Computed values

Formula  Symmetry  System  Theory  Remark  Calculated minimum direct band gap [eV]
tetragonal titanium monosulphide  I41md  (110) surface, 11.3-Å-thick slab  WC  doubtful: the gap is so narrow that the bands may be crossed or inverted  0.089